Relaxed structures from a DFT study of interstitial O near the interface of Al2O3 on Al0.25Ga0.75N(0001)

They can include metastable forms and reference structures, such as a clean host or a free molecule. Learned potentials proposed many of the starting structures, and made any amorphous part.

A periodic cell (Al71Ga56H4N75O80, charge +1, net moment 1 μB), relaxed in r2SCAN:
286
Lattice="11.4785 0 0 -0.4415 11.47 0 -0.3357 -0.4538 23.5157" pbc="T T T"
N 3.491 0.885 0.003
N 5.573 3.172 0.037
N 8.716 2.392 0.143
N 2.531 3.986 0.113
N 10.941 4.788 0.095
N 7.83 5.486 0.056
N 0.795 10.077 0.054
N 0.354 1.686 0.175
N 4.71 6.284 0.196
N 1.75 7.049 0.227
N 6.913 8.589 0.182
N 3.947 9.32 0.241
N 6.531 0.158 0.315
N 10.01 7.829 0.289
N 9.101 10.916 0.314
Al 5.173 1.456 0.715
Ga 2.181 2.171 0.709
Ga 10.466 3.004 0.73
Ga 7.341 3.712 0.672
Ga 0.34 8.287 0.748
Ga 2.578 10.621 0.712
Ga 10.938 11.348 0.75
Ga 4.32 4.459 0.755
Ga 1.215 5.232 0.778
Ga 9.557 5.985 0.782
Ga 6.534 6.758 0.769
Al 3.485 7.565 0.826
Al 8.276 0.717 0.87
Ga 8.66 9.086 0.881
Al 5.66 9.831 0.853
N 5.17 1.39 2.666
N 2.15 2.156 2.696
N 10.509 2.958 2.692
N 7.392 3.717 2.678
N 4.311 4.49 2.722
N 1.234 5.273 2.735
N 9.593 5.991 2.74
N 6.515 6.798 2.731
N 3.386 7.56 2.723
N 0.37 8.211 2.68
N 5.649 9.89 2.748
N 2.556 10.671 2.695
N 10.941 11.375 2.713
N 8.24 0.676 2.757
N 8.724 9.089 2.808
Ga 0.79 10.043 3.088
Al 6.498 0.183 3.33
Al 3.447 0.936 3.327
Ga 0.364 1.7 3.336
Ga 8.729 2.474 3.343
Ga 5.635 3.195 3.306
Ga 2.548 3.964 3.329
Ga 7.817 5.492 3.341
Ga 4.745 6.284 3.343
Al 1.677 7.008 3.336
Ga 10.05 7.777 3.338
Ga 3.858 9.361 3.338
Ga 10.941 4.739 3.357
Ga 6.947 8.577 3.393
Ga 9.166 10.888 3.372
N 0.687 9.631 4.961
N 6.52 0.184 5.239
N 1.682 6.958 5.247
N 3.467 0.96 5.253
N 0.302 1.804 5.308
N 8.781 2.482 5.313
N 5.656 3.245 5.269
N 2.558 3.965 5.287
N 10.917 4.731 5.326
N 7.784 5.541 5.301
N 4.786 6.336 5.305
N 9.972 7.787 5.305
N 3.814 9.41 5.306
N 9.19 10.849 5.344
N 6.99 8.573 5.351
O 0.962 10.698 5.756
Ga 8.261 0.696 5.929
Ga 5.221 1.486 5.908
Al 10.484 3.018 5.949
Ga 7.411 3.744 5.92
Ga 4.323 4.524 5.888
Ga 1.231 5.203 5.949
Ga 9.557 5.997 5.918
Al 6.522 6.815 5.906
Ga 3.415 7.586 5.92
Al 8.737 9.085 5.933
Ga 5.649 9.869 5.919
Ga 2.113 2.207 5.956
Ga 0.27 8.049 5.967
Al 2.771 10.771 6.045
Ga 11.196 0.175 6.098
N 4.274 4.509 7.83
N 6.537 6.82 7.794
N 8.762 9.114 7.828
N 8.287 0.718 7.888
N 5.175 1.468 7.86
N 2.062 2.239 7.934
N 10.499 2.925 7.862
N 7.446 3.714 7.873
N 1.253 5.236 7.926
N 9.618 6.028 7.861
N 3.434 7.641 7.87
N 0.353 8.328 7.864
N 5.595 9.886 7.865
N 2.626 10.643 7.895
N -0.088 -0.003 7.987
Ga 4.763 6.311 8.419
Ga 6.97 8.624 8.45
Ga 6.504 0.206 8.519
Al 8.751 2.463 8.476
Ga 5.638 3.259 8.453
Al 2.58 3.986 8.491
Ga 10.907 4.74 8.52
Ga 7.841 5.537 8.479
Ga 1.691 7.061 8.522
Ga 10.052 7.806 8.524
Al 3.883 9.379 8.511
Ga 0.821 10.122 8.517
Ga 3.418 0.969 8.564
Al 0.335 1.735 8.595
Ga 9.168 10.891 8.551
N 4.772 6.292 10.336
N 8.782 2.477 10.358
N 5.61 3.285 10.385
N 2.659 3.996 10.397
N 7.818 5.55 10.422
N 6.944 8.708 10.38
N 3.867 9.419 10.393
N 6.462 0.216 10.476
N 3.375 0.913 10.513
N 0.31 1.706 10.522
N 10.879 4.712 10.485
N 1.696 7.044 10.483
N 10.067 7.774 10.46
N 0.854 10.06 10.485
N 9.208 10.895 10.48
Ga 7.412 3.73 10.932
Ga 1.239 5.214 10.901
Al 4.39 4.577 10.997
Ga 6.506 6.874 10.97
Ga 3.5 7.604 10.994
Ga 8.747 9.114 11.026
Al 5.605 9.916 11.012
Ga 8.276 0.702 11.091
Ga 5.135 1.531 11.057
Ga 2.092 2.253 11.101
Al 10.459 2.948 11.069
Al 2.557 10.61 11.121
Ga -0.055 -0.171 11.197
Ga 9.544 6.022 11.188
Ga 0.345 8.274 11.155
H 8.291 0.706 12.622
O 1.172 5.006 12.725
O 6.604 7.348 12.732
O 5.347 9.911 12.747
O 7.344 3.379 12.76
O 4.752 4.777 12.751
O 3.875 7.478 12.791
O 9.072 8.958 12.838
O 4.74 2.04 12.864
O 10.408 2.991 12.886
O 2.593 10.785 12.913
O 1.876 2.446 13.006
O 9.01 6.109 13.013
O 0.24 7.882 13.048
O -0.237 10.727 12.989
Al 5.698 3.404 13.638
Al 8.16 7.644 13.574
Al 0.512 3.587 13.689
Al 5.326 8.292 13.711
Al 8.762 2.855 13.764
Al 3.991 6.03 13.817
Al 0.843 6.385 13.794
Al 4.169 10.737 13.844
Al 3.322 2.183 14.005
Al 10.58 9.193 13.963
Al 1.146 11.162 14.194
O 8.694 1.282 14.631
O -0.354 5.346 14.598
O 2.408 6.175 14.665
O 5.549 0.404 14.823
O 4.148 3.567 14.845
Al 9.342 5.702 14.804
O 6.97 8.562 14.765
O 5.109 6.773 14.925
O 4.241 9.305 14.872
O 3.102 0.696 14.998
O 9.612 7.598 14.992
O 0.441 0.806 15.062
O 6.694 2.917 15.09
O 9.037 3.952 15.068
O 0.749 9.652 15.123
O 9.478 10.194 15.126
Al 10.17 0.447 15.269
Al 7.048 1.09 15.445
O 0.873 3.359 15.415
O 7.531 5.854 15.521
Al 8.003 9.55 15.856
Al 6.515 7.233 16.02
Al 7.503 4.142 16.188
Al -0.111 4.743 16.341
Al 4.516 0.76 16.36
Al 2.353 6.358 16.434
O 7.268 11.018 16.421
Al 0.557 1.931 16.559
Al 4.35 3.876 16.59
Al 4.03 9.033 16.563
O 2.515 8.106 16.743
O 10.315 1.28 16.792
O 9.75 5.692 16.823
Al 0.991 9.12 16.776
O 0.735 6.152 16.884
Al 9.652 7.474 16.912
O 6.149 1.35 17.045
O 7.991 8.17 16.988
O 3.812 2.277 17.122
O 5.931 4.435 17.227
O 5.311 7.948 17.225
O 3.265 5.121 17.299
O 10.808 8.782 17.302
O 3.951 10.666 17.3
O -0.208 3.413 17.557
O 8.486 3.704 17.672
Al 7.157 0.3 17.943
O 1.516 1.329 17.998
Al 9.609 2.387 17.957
O 1.57 9.813 18.364
Al 9.075 5.247 18.56
O 8.482 1.115 18.661
Al 3.258 2.233 18.801
O 9.724 7.118 18.87
Al 5.062 7.578 18.942
Al 5.885 4.545 19.048
Al 10.271 9.21 18.974
Al 1.517 -0.082 19.101
O 5.896 10.709 19.091
O 2.102 3.592 19.214
Al 2.919 5.221 19.243
O 8.676 10.022 19.21
Al 4.082 10.572 19.213
O -0.636 10.923 19.181
Al 0.277 3.358 19.337
O 4.643 5.917 19.313
O 3.741 8.731 19.267
O 1.683 6.563 19.358
O 3.397 0.528 19.474
O 10.556 2.059 19.486
O 4.783 3.186 19.518
O 10.636 4.837 19.508
Al 1.944 8.367 19.518
Al 9.843 0.391 19.562
O 7.52 5.122 19.57
Al -0.18 6.574 19.689
Al 7.099 9.6 19.713
O 6.491 8.006 19.799
O 0.118 8.433 19.951
O 1.577 -0.344 21.019
O 6.698 1.974 21.216
O 0.539 3.515 21.219
O 3.028 5.038 21.175
O 3.983 10.529 21.19
O 9.286 0.522 21.289
O 2.043 8.586 21.342
O 3.401 2.202 21.425
Al 5.215 2.842 21.397
O 5.78 4.662 21.415
Al 3.181 0.376 21.53
O 8.917 3.758 21.463
Al 7.574 5.035 21.499
O 10.812 6.289 21.453
O 7.215 9.67 21.489
O 7.995 6.83 21.59
O 4.815 7.549 21.592
O 10.006 9.192 21.609
Al 0.465 9.512 21.606
Al 2.232 3.548 21.742
Al 10.579 4.46 21.684
Al 6.61 7.985 21.743
Al 8.32 2.028 21.756
Al 4.461 5.803 21.839
Al 3.669 8.916 21.886
Al 9.602 7.452 21.978
Al 8.728 10.388 22.008
H 0.02 1.228 22.668
H 1.416 6.589 22.721
H 6.224 -0.316 22.804

A periodic cell (Al71Ga56H4N75O80, charge +2), relaxed in r2SCAN:
286
Lattice="11.4785 0 0 -0.4415 11.47 0 -0.3357 -0.4538 23.5157" pbc="T T T"
N 3.498 0.873 0.001
N 0.812 10.061 0.029
N 8.709 2.395 0.137
N 5.576 3.169 0.06
N 2.53 4 0.101
N 10.942 4.802 0.086
N 7.836 5.488 0.069
N 0.351 1.672 0.196
N 4.707 6.285 0.197
N 6.911 8.584 0.178
N 3.945 9.323 0.246
N 6.532 0.157 0.315
N 1.736 7.068 0.266
N 10.034 7.839 0.318
N 9.089 10.907 0.296
Al 5.175 1.448 0.72
Ga 2.212 2.179 0.652
Ga 10.447 3.03 0.685
Ga 7.341 3.716 0.679
Ga 2.565 10.613 0.737
Ga 10.939 11.275 0.694
Ga 4.321 4.465 0.75
Ga 1.214 5.246 0.776
Ga 9.562 6 0.79
Ga 6.532 6.757 0.767
Al 3.484 7.569 0.83
Ga 0.352 8.33 0.827
Al 5.66 9.829 0.847
Al 8.277 0.714 0.861
Ga 8.652 9.078 0.877
N 10.93 11.29 2.645
N 5.163 1.385 2.677
N 2.159 2.165 2.665
N 10.508 2.975 2.673
N 7.399 3.717 2.694
N 4.31 4.483 2.722
N 1.235 5.292 2.745
N 6.516 6.789 2.729
N 3.394 7.557 2.724
N 5.655 9.89 2.741
N 2.544 10.665 2.715
N 8.243 0.682 2.754
N 9.605 6.005 2.755
N 0.389 8.285 2.777
N 8.711 9.076 2.801
Ga 0.353 1.643 2.937
Al 6.501 0.179 3.33
Al 3.437 0.923 3.326
Ga 8.736 2.47 3.347
Ga 5.634 3.188 3.307
Ga 2.543 3.977 3.322
Ga 7.825 5.499 3.347
Ga 4.747 6.281 3.335
Ga 3.867 9.36 3.335
Ga 10.949 4.756 3.361
Al 1.684 7.033 3.356
Ga 10.061 7.8 3.358
Ga 6.938 8.569 3.387
Ga 0.811 10.085 3.358
Ga 9.145 10.87 3.352
O 0.119 1.172 4.863
N 6.533 0.18 5.238
N 3.398 0.902 5.26
N 8.792 2.49 5.323
N 5.638 3.213 5.277
N 2.572 4.02 5.289
N 10.917 4.791 5.335
N 7.801 5.547 5.311
N 4.794 6.328 5.299
N 1.681 7.021 5.261
N 10.028 7.857 5.322
N 6.964 8.552 5.346
N 3.837 9.396 5.294
N 0.844 10.057 5.324
N 9.122 10.792 5.326
N 0.426 2.185 5.668
Ga 8.289 0.687 5.933
Ga 5.202 1.422 5.906
Ga 7.391 3.743 5.921
Ga 4.355 4.539 5.896
Ga 9.571 6.079 5.926
Al 6.519 6.806 5.91
Ga 3.435 7.59 5.915
Ga 0.358 8.259 5.937
Al 8.686 9.05 5.929
Ga 5.628 9.869 5.912
Al 2.552 10.627 5.933
Ga 1.232 5.269 5.965
Ga 10.872 11.044 6.026
Ga 2.318 2.274 6.066
Al 10.358 3.175 6.065
N 4.277 4.506 7.833
N 6.537 6.813 7.797
N 8.754 9.104 7.824
N 2.568 10.615 7.83
N -0.058 -0.044 7.899
N 8.29 0.712 7.89
N 5.168 1.448 7.856
N 10.476 2.942 7.93
N 7.439 3.705 7.875
N 1.258 5.232 7.936
N 9.617 6.026 7.867
N 3.436 7.63 7.865
N 0.349 8.318 7.884
N 5.589 9.88 7.862
N 2.103 2.248 7.996
Ga 4.765 6.312 8.427
Ga 6.503 0.191 8.511
Al 0.343 1.704 8.547
Al 8.721 2.449 8.501
Ga 5.627 3.242 8.455
Al 2.593 4.004 8.529
Ga 7.839 5.532 8.484
Ga 1.69 7.064 8.524
Ga 10.058 7.805 8.525
Ga 6.96 8.62 8.453
Al 3.862 9.38 8.479
Ga 9.178 10.886 8.522
Ga 3.424 0.909 8.559
Ga 10.919 4.772 8.56
Ga 0.828 10.087 8.562
N 4.775 6.286 10.34
N 8.78 2.466 10.377
N 5.61 3.276 10.384
N 2.666 3.996 10.42
N 7.82 5.543 10.426
N 6.945 8.705 10.38
N 3.861 9.42 10.37
N 6.47 0.211 10.474
N 3.38 0.891 10.508
N 0.312 1.685 10.488
N 10.887 4.711 10.506
N 1.7 7.041 10.488
N 10.068 7.766 10.462
N 0.855 10.051 10.509
N 9.225 10.886 10.457
Ga 7.405 3.73 10.94
Ga 1.25 5.217 10.925
Al 4.398 4.573 11.009
Ga 6.508 6.87 10.975
Ga 3.503 7.605 10.991
Ga 8.751 9.105 11.021
Al 5.599 9.909 11.005
Ga 8.282 0.681 11.066
Ga 5.133 1.523 11.058
Ga 2.093 2.237 11.088
Al 10.472 2.936 11.064
Al 2.562 10.597 11.133
Ga -0.049 -0.176 11.207
Ga 9.543 6.02 11.203
Ga 0.344 8.261 11.167
H 8.343 0.646 12.613
O 1.185 5.003 12.741
O 6.61 7.354 12.732
O 5.34 9.912 12.738
O 7.345 3.361 12.758
O 4.767 4.777 12.757
O 3.881 7.48 12.786
O 9.077 8.96 12.833
O 4.738 2.037 12.857
O 10.415 2.983 12.879
O 2.591 10.775 12.918
O 1.871 2.432 12.995
O 9.006 6.105 13.019
O -0.241 10.733 12.995
O 0.24 7.876 13.053
Al 5.698 3.396 13.644
Al 8.165 7.648 13.578
Al 0.517 3.582 13.69
Al 5.33 8.296 13.712
Al 8.77 2.864 13.763
Al 3.999 6.035 13.816
Al 0.848 6.383 13.809
Al 4.167 10.736 13.847
Al 3.318 2.177 13.999
Al 10.583 9.188 13.971
Al 1.149 11.157 14.199
O 8.694 1.267 14.584
O -0.356 5.341 14.598
O 2.418 6.178 14.668
O 5.553 0.406 14.816
O 4.151 3.555 14.841
Al 9.343 5.702 14.812
O 6.975 8.566 14.764
O 5.117 6.777 14.922
O 4.247 9.305 14.873
O 3.107 0.688 14.992
O 9.615 7.6 14.99
O 0.448 0.801 15.071
O 6.705 2.914 15.088
O 9.042 3.948 15.073
O 0.748 9.644 15.12
O 9.481 10.194 15.124
Al 10.174 0.446 15.256
Al 7.051 1.087 15.439
O 0.878 3.358 15.415
O 7.536 5.855 15.522
Al 8.007 9.553 15.857
Al 6.52 7.235 16.019
Al 7.503 4.143 16.189
Al -0.108 4.746 16.341
Al 4.519 0.759 16.356
Al 2.358 6.361 16.435
O 7.28 11.029 16.414
Al 0.554 1.935 16.559
Al 4.346 3.873 16.585
Al 4.035 9.033 16.564
O 2.519 8.108 16.745
O 10.297 1.303 16.768
O 9.752 5.693 16.824
Al 0.993 9.117 16.776
O 0.735 6.162 16.871
Al 9.656 7.476 16.913
O 6.15 1.351 17.039
O 7.995 8.174 16.989
O 3.81 2.274 17.118
O 5.928 4.434 17.218
O 5.316 7.948 17.223
O 3.261 5.116 17.301
O 10.809 8.784 17.303
O 3.953 10.668 17.297
O -0.204 3.419 17.56
O 8.483 3.712 17.677
Al 7.158 0.302 17.938
O 1.514 1.335 18.002
Al 9.603 2.393 17.957
O 1.573 9.815 18.362
Al 9.075 5.254 18.564
O 8.479 1.118 18.662
Al 3.248 2.228 18.79
O 9.727 7.115 18.87
Al 5.067 7.575 18.939
Al 5.886 4.548 19.034
Al 10.274 9.213 18.974
Al 1.517 -0.083 19.1
O 5.899 10.704 19.081
O 2.105 3.589 19.229
Al 2.92 5.223 19.239
O 8.678 10.024 19.219
Al 4.085 10.57 19.207
O -0.636 10.927 19.175
Al 0.277 3.354 19.337
O 4.646 5.914 19.31
O 1.681 6.562 19.349
O 3.748 8.73 19.259
O 3.399 0.53 19.476
O 10.553 2.06 19.481
O 4.787 3.187 19.514
O 10.633 4.836 19.524
Al 1.953 8.365 19.509
Al 9.842 0.392 19.559
O 7.516 5.125 19.575
Al -0.178 6.579 19.691
Al 7.098 9.591 19.703
O 6.5 7.992 19.796
O 0.122 8.437 19.949
O 1.58 -0.349 21.016
O 6.684 1.966 21.229
O 0.534 3.507 21.222
O 3.03 5.046 21.17
O 3.989 10.526 21.186
O 9.282 0.525 21.287
O 2.053 8.575 21.332
O 3.406 2.203 21.434
Al 5.204 2.849 21.371
O 5.78 4.66 21.429
Al 3.188 0.37 21.52
O 8.912 3.756 21.465
Al 7.574 5.039 21.498
O 10.825 6.297 21.458
O 7.202 9.669 21.48
O 8.01 6.83 21.607
O 4.819 7.55 21.592
O 10.006 9.191 21.61
Al 0.476 9.498 21.591
Al 8.315 2.028 21.746
Al 2.231 3.555 21.722
Al 10.577 4.469 21.663
Al 6.614 7.981 21.737
Al 4.46 5.807 21.837
Al 3.671 8.916 21.888
Al 9.62 7.455 22
Al 8.717 10.381 21.987
H 0.01 1.215 22.686
H 6.22 -0.315 22.803
H 1.369 6.638 22.76

A periodic cell (Al71Ga56H4N75O80, charge +2), relaxed in r2SCAN:
286
Lattice="11.4785 0 0 -0.4415 11.47 0 -0.3357 -0.4538 23.5157" pbc="T T T"
N 3.49 0.868 0.019
N 0.775 10.066 0.025
N 5.586 3.169 0.056
N 2.53 3.994 0.107
N 10.943 4.782 0.104
N 7.84 5.483 0.078
N 0.346 1.67 0.178
N 8.72 2.388 0.151
N 4.715 6.27 0.199
N 6.92 8.578 0.182
N 3.958 9.298 0.217
N 6.543 0.145 0.299
N 1.732 7.065 0.263
N 10.029 7.829 0.318
N 9.111 10.908 0.324
Al 5.195 1.442 0.677
Ga 2.165 2.179 0.668
Ga 10.472 2.998 0.737
Ga 7.353 3.708 0.675
Ga 2.547 10.559 0.657
Ga 4.321 4.45 0.751
Ga 1.214 5.241 0.785
Ga 9.571 5.988 0.796
Ga 6.538 6.753 0.771
Al 3.485 7.551 0.819
Ga 0.344 8.329 0.823
Al 5.662 9.821 0.839
Ga 10.952 11.325 0.783
Al 8.284 0.706 0.871
Ga 8.663 9.08 0.888
N 5.18 1.381 2.645
N 2.522 10.565 2.606
N 2.154 2.151 2.673
N 10.519 2.953 2.705
N 7.398 3.716 2.69
N 4.312 4.469 2.729
N 1.235 5.28 2.749
N 6.517 6.79 2.737
N 3.392 7.525 2.714
N 5.649 9.884 2.739
N 10.948 11.362 2.74
N 8.234 0.673 2.758
N 9.608 5.997 2.757
N 0.377 8.274 2.772
N 8.718 9.083 2.812
Al 3.434 0.843 3.019
Al 6.498 0.172 3.328
Ga 0.374 1.682 3.344
Ga 8.738 2.463 3.343
Ga 5.639 3.184 3.303
Ga 2.545 3.957 3.328
Ga 7.831 5.496 3.346
Ga 4.749 6.266 3.338
Ga 3.864 9.323 3.308
Ga 10.947 4.733 3.372
Al 1.674 7.024 3.354
Ga 10.057 7.79 3.365
Ga 6.946 8.573 3.395
Ga 0.786 10.077 3.355
Ga 9.162 10.882 3.377
O 3.276 0.354 4.791
N 6.515 0.191 5.243
N 0.32 1.727 5.32
N 8.784 2.478 5.312
N 5.712 3.295 5.273
N 2.536 4.041 5.294
N 10.925 4.705 5.342
N 7.826 5.573 5.305
N 4.806 6.306 5.303
N 1.656 7.044 5.261
N 10.014 7.833 5.322
N 3.846 9.318 5.275
N 0.77 10.073 5.318
N 9.178 10.842 5.339
N 6.982 8.578 5.352
N 3.532 1.395 5.667
Ga 8.309 0.677 5.925
Ga 7.467 3.783 5.926
Ga 4.332 4.522 5.9
Ga 9.607 6.034 5.924
Al 6.535 6.82 5.906
Ga 3.433 7.532 5.915
Ga 0.305 8.295 5.937
Al 8.729 9.09 5.925
Ga 5.621 9.866 5.911
Al 2.483 10.396 5.925
Ga 11.39 -0.086 5.966
Ga 5.402 1.551 5.995
Al 10.489 2.963 5.955
Ga 1.195 5.3 5.965
Ga 1.947 2.382 6.093
N 4.267 4.509 7.841
N 6.535 6.82 7.795
N 8.754 9.11 7.824
N 2.565 10.625 7.785
N -0.057 -0.032 7.922
N 8.289 0.716 7.887
N 5.2 1.481 7.923
N 10.492 2.917 7.867
N 7.45 3.723 7.881
N 1.248 5.251 7.933
N 9.623 6.027 7.866
N 3.43 7.636 7.865
N 0.344 8.33 7.883
N 5.584 9.892 7.859
N 2.018 2.288 8.021
Ga 4.762 6.32 8.428
Ga 6.965 8.627 8.445
Ga 6.527 0.183 8.526
Ga 3.388 0.951 8.495
Al 8.749 2.462 8.479
Ga 5.644 3.29 8.484
Al 2.571 4.02 8.537
Ga 10.905 4.734 8.525
Ga 7.849 5.548 8.484
Ga 1.676 7.075 8.524
Ga 10.057 7.806 8.521
Al 3.86 9.389 8.475
Ga 0.796 10.108 8.547
Ga 9.199 10.888 8.506
Al 0.302 1.703 8.597
N 4.767 6.299 10.341
N 8.775 2.475 10.367
N 5.606 3.299 10.402
N 2.658 4.011 10.426
N 7.815 5.556 10.425
N 6.935 8.716 10.375
N 3.85 9.433 10.361
N 6.458 0.222 10.479
N 3.364 0.908 10.464
N 0.292 1.693 10.524
N 10.875 4.71 10.489
N 1.691 7.051 10.487
N 10.061 7.776 10.46
N 0.847 10.063 10.499
N 9.211 10.898 10.455
Ga 7.411 3.74 10.941
Ga 1.231 5.225 10.917
Ga 5.112 1.537 11.04
Al 4.384 4.59 11.02
Ga 6.502 6.88 10.973
Ga 3.491 7.617 10.988
Ga 8.742 9.118 11.018
Al 5.587 9.914 11.004
Ga 8.28 0.695 11.061
Ga 2.082 2.248 11.082
Al 10.457 2.949 11.075
Al 2.55 10.618 11.113
Ga -0.061 -0.171 11.209
Ga 9.543 6.028 11.195
Ga 0.337 8.274 11.162
H 8.272 0.643 12.611
O 1.168 5.008 12.735
O 6.602 7.364 12.729
O 5.328 9.921 12.736
O 4.731 2.038 12.847
O 7.341 3.371 12.758
O 4.757 4.786 12.767
O 3.874 7.493 12.783
O 9.068 8.966 12.83
O 10.403 2.995 12.888
O 2.584 10.791 12.899
O 1.869 2.438 12.995
O 9.002 6.11 13.015
O -0.248 10.73 12.996
O 0.234 7.881 13.05
Al 5.692 3.396 13.641
Al 8.159 7.653 13.574
Al 0.513 3.585 13.688
Al 5.324 8.308 13.711
Al 8.759 2.87 13.77
Al 3.991 6.051 13.815
Al 0.841 6.388 13.804
Al 4.154 10.751 13.843
Al 3.315 2.172 13.994
Al 10.577 9.189 13.968
Al 1.144 11.155 14.194
O 8.695 1.266 14.578
O -0.359 5.351 14.603
O 2.411 6.181 14.667
O 5.554 0.41 14.813
O 4.154 3.54 14.841
Al 9.34 5.707 14.809
O 6.969 8.573 14.763
O 5.109 6.79 14.922
O 4.237 9.316 14.869
O 3.111 0.677 14.984
O 9.609 7.604 14.988
O 0.449 0.803 15.069
O 6.712 2.912 15.082
O 9.042 3.954 15.078
O 0.749 9.645 15.121
O 9.48 10.195 15.125
Al 10.175 0.447 15.252
Al 7.053 1.087 15.438
O 0.871 3.36 15.414
O 7.529 5.857 15.52
Al 8.005 9.555 15.857
Al 6.516 7.241 16.018
Al 7.503 4.145 16.188
Al -0.113 4.745 16.342
Al 4.522 0.756 16.355
Al 2.354 6.358 16.436
O 7.278 11.03 16.414
Al 0.55 1.936 16.558
Al 4.343 3.868 16.583
Al 4.031 9.033 16.559
O 2.517 8.106 16.747
O 10.294 1.301 16.767
O 9.748 5.697 16.824
Al 0.99 9.118 16.777
O 0.734 6.155 16.883
Al 9.652 7.479 16.913
O 6.15 1.351 17.039
O 7.991 8.174 16.986
O 3.807 2.268 17.115
O 5.926 4.429 17.212
O 5.312 7.951 17.226
O 3.261 5.113 17.298
O 10.807 8.783 17.304
O 3.953 10.666 17.3
O -0.207 3.415 17.56
O 8.483 3.71 17.676
Al 7.158 0.302 17.94
O 1.512 1.33 18
Al 9.603 2.39 17.959
O 1.573 9.812 18.365
Al 9.076 5.253 18.56
O 8.478 1.118 18.665
Al 3.24 2.222 18.784
O 9.723 7.117 18.874
Al 5.07 7.576 18.944
Al 5.886 4.543 19.026
Al 10.265 9.206 18.977
Al 1.512 -0.086 19.102
O 5.896 10.71 19.089
O 2.104 3.586 19.225
Al 2.921 5.22 19.24
O 8.672 10.026 19.208
Al 4.082 10.571 19.209
O -0.638 10.919 19.182
Al 0.274 3.356 19.339
O 4.65 5.91 19.306
O 3.748 8.727 19.277
O 1.683 6.559 19.357
O 3.395 0.529 19.477
O 10.555 2.056 19.483
O 4.79 3.181 19.509
O 10.633 4.835 19.516
Al 1.946 8.363 19.514
Al 9.84 0.388 19.563
O 7.516 5.121 19.57
Al -0.18 6.572 19.693
Al 7.098 9.602 19.717
O 6.503 8.001 19.799
O 0.118 8.431 19.949
O 1.576 -0.349 21.019
O 6.695 1.963 21.234
O 0.538 3.509 21.222
O 3.037 5.036 21.171
O 3.987 10.527 21.189
O 9.287 0.518 21.294
O 2.045 8.581 21.337
O 3.413 2.198 21.439
Al 5.212 2.842 21.358
O 5.788 4.65 21.427
Al 3.183 0.369 21.522
O 8.917 3.752 21.469
Al 7.579 5.029 21.486
O 10.821 6.285 21.462
O 7.215 9.667 21.495
O 8.008 6.817 21.607
O 4.829 7.534 21.586
O 9.996 9.179 21.601
Al 0.456 9.5 21.591
Al 2.234 3.55 21.73
Al 10.581 4.458 21.686
Al 6.622 7.976 21.739
Al 8.326 2.021 21.76
Al 4.468 5.794 21.838
Al 3.678 8.902 21.86
Al 9.617 7.445 22.002
Al 8.732 10.38 22.015
H -0.01 1.194 22.672
H 6.248 -0.339 22.788
H 1.359 6.63 22.757
